Simulation summary

compound & case & functional & remark & result \\
\hline
the reaction MoH2Cp2* + H* → MoHCp2* + H2* on Mo(110) & - & harmonic transition-state theory on RPBE//rev-vdW-DF2 & only an estimate, as no saddle converged & log10 of the forward rate coefficient in s⁻¹ per surface site at 200 °C, for unit coverages of the reactants 1.1; log10 of the forward rate coefficient in s⁻¹ per surface site at 300 °C, for unit coverages of the reactants 3.6; log10 of the forward rate coefficient in s⁻¹ per surface site at 400 °C, for unit coverages of the reactants 5.4; log10 of the reverse rate constant in s⁻¹ at 300 °C, per site at unit coverages -4.5 \\
the reaction Ru(chd)(CO)3* → Ru(cyclo[CH2CHCHCHCHCH])(CO)3* + H* on Ru(0001) precovered with 7.5 NH per nm² & 1.59 nm² cell, chd: 1,3-cyclohexadiene & harmonic transition-state theory on r2SCAN+rVV10//rev-vdW-DF2 & the same calculation in rev-vdW-DF2 missed its lab check on clean surfaces' barriers; a lower path, on which other bonds change too, may exist; may be too fast, as any rise to the separated fragments isn't counted & 200 °C forward rate constant, log10(k/s⁻¹) -1.2; 300 °C forward rate constant, log10(k/s⁻¹) 1.4; 400 °C forward rate constant, log10(k/s⁻¹) 3.3; base-10 logarithm of the reaction probability per incident gas molecule at 300 °C, if not blocked by the layer 0.0 \\
the reaction CHCHCCCHCH* → CHCHCCCH* + CH* on Si-terminated IrSi(011) (axes b < a < c) & - & harmonic transition-state theory on r2SCAN+rVV10//rev-vdW-DF2 & the same calculation in rev-vdW-DF2 missed its lab check on barriers & 200 °C forward rate constant, log10(k/s⁻¹) -6.6; 300 °C forward rate constant, log10(k/s⁻¹) -3.1; 400 °C forward rate constant, log10(k/s⁻¹) -0.7; log10 of the reverse rate constant in s⁻¹ at 300 °C, per site at unit coverages 6.9 \\
the reaction CCHC(O)CHCC* → CCHC(O)CHC* + C* on Rh(211) & - & harmonic transition-state theory on optB88-vdW//rev-vdW-DF2 & the same calculation in rev-vdW-DF2 missed its lab check on barriers & 200 °C forward rate constant, log10(k/s⁻¹) 1.9; 300 °C forward rate constant, log10(k/s⁻¹) 3.9; 400 °C forward rate constant, log10(k/s⁻¹) 5.3; log10 of the reverse rate constant in s⁻¹ at 300 °C, per site at unit coverages -0.7 \\
Mo(PF$_{3}$)* → Mo* + PF$_{3}$* on Si-terminated MoSi$_{2}$(112) in its tetragonal structure & - & harmonic transition-state theory on optB88-vdW//rev-vdW-DF2 & the same calculation in rev-vdW-DF2 missed its lab check on barriers & 200 °C forward rate constant, log10(k/s⁻¹) -0.5; 300 °C forward rate constant, log10(k/s⁻¹) 1.9; 400 °C forward rate constant, log10(k/s⁻¹) 3.5; log10 of the reverse rate constant in s⁻¹ at 300 °C, per site at unit coverages 13.1 \\
the reaction Ru(Me-amd)2(CO)2* → Ru(Me-amd)2(CO)* + CO* on Al-terminated RuAl(100) & Me-amd: N,N'-dimethylacetamidinate & harmonic transition-state theory on r2SCAN+rVV10//rev-vdW-DF2 & the same calculation in rev-vdW-DF2 missed its lab check on barriers; DFT didn't follow the whole path & 200 °C forward rate constant, log10(k/s⁻¹) 4.5; 300 °C forward rate constant, log10(k/s⁻¹) 6.0; 400 °C forward rate constant, log10(k/s⁻¹) 7.1; log10 of the reverse rate constant in s⁻¹ at 300 °C, per site at unit coverages -12.3; log10 of the probability of reaction per surface impingement from the gas at 300 °C 0.0 \\
the reaction SiI* → I* + Si* on Si-terminated TiSi(210) (axes b < c < a) & - & harmonic transition-state theory on optB88-vdW//rev-vdW-DF2 & the same calculation in rev-vdW-DF2 missed its lab check on barriers & 200 °C forward rate constant, log10(k/s⁻¹) 11.0; 300 °C forward rate constant, log10(k/s⁻¹) 11.2; 400 °C forward rate constant, log10(k/s⁻¹) 11.4; log10 of the reverse rate constant in s⁻¹ at 300 °C, per site at unit coverages 9.3 \\
the reaction Si2Cl6* → 2 SiCl3* on Si-terminated PtSi(011) (axes b < a < c) & - & harmonic transition-state theory on r2SCAN+rVV10//rev-vdW-DF2 & the same calculation in rev-vdW-DF2 missed its lab check on barriers; DFT didn't follow the whole path & 200 °C forward rate constant, log10(k/s⁻¹) 8.0; 300 °C forward rate constant, log10(k/s⁻¹) 8.7; 400 °C forward rate constant, log10(k/s⁻¹) 9.3; log10 of the reverse rate constant in s⁻¹ at 300 °C, per site at unit coverages -8.8; log10 of the probability of reaction per surface impingement from the gas at 300 °C -3.6 \\
reaction Al(iPr-amd)(C2H5)* → Al(iPr-amd)* + C2H5* on Al/Co-terminated CoAl(110) & iPr-amd: N,N'-diisopropylacetamidinate & harmonic transition-state theory on RPBE//rev-vdW-DF2 & - & 200 °C forward rate constant, log10(k/s⁻¹) 13.0; 300 °C forward rate constant, log10(k/s⁻¹) 13.1; 400 °C forward rate constant, log10(k/s⁻¹) 13.1; log10 of the reverse rate constant in s⁻¹ at 300 °C, per site at unit coverages 5.6 \\
Rh(cyclo[CCHCHCHCH])* → Rh* + cyclo[CCHCHCHCH]* on Al/Rh-terminated RhAl(110) & - & harmonic transition-state theory on r2SCAN+rVV10//rev-vdW-DF2 & the same calculation in rev-vdW-DF2 missed its lab check on barriers; the saddle has no imaginary mode on a rigid slab & 200 °C forward rate constant, log10(k/s⁻¹) 5.3; 300 °C forward rate constant, log10(k/s⁻¹) 6.6; 400 °C forward rate constant, log10(k/s⁻¹) 7.6; log10 of the reverse rate constant in s⁻¹ at 300 °C, per site at unit coverages 12.6 \\
reaction Ni(acac)* + H* → Ni* + Hacac* on Ni(111) & Hacac: acetylacetone (enol), acac: acetylacetonate & harmonic transition-state theory on optB88-vdW//rev-vdW-DF2 & the same calculation in rev-vdW-DF2 missed its lab check on barriers; the saddle is only one stage's, and another may be higher; DFT didn't follow the whole path & log10 of the forward rate coefficient in s⁻¹ per surface site at 200 °C, for unit coverages of the reactants -3.5; log10 of the forward rate coefficient in s⁻¹ per surface site at 300 °C, for unit coverages of the reactants -0.9; log10 of the forward rate coefficient in s⁻¹ per surface site at 400 °C, for unit coverages of the reactants 1.0; log10 of the reverse rate constant in s⁻¹ at 300 °C, per site at unit coverages 8.9 \\
CH$_{2}$NH$_{2}$(a) → CHNH$_{2}$(a) + H(a) on HfN(100)-Hf/N & - & harmonic transition-state theory on optB88-vdW//rev-vdW-DF2 & the same calculation in rev-vdW-DF2 missed its lab check on barriers; the program warned about an electronic state & 200 °C forward rate constant, log10(k/s⁻¹) -1.2; 300 °C forward rate constant, log10(k/s⁻¹) 1.4; 400 °C forward rate constant, log10(k/s⁻¹) 3.3; log10 of the reverse rate constant in s⁻¹ at 300 °C, per site at unit coverages 8.9 \\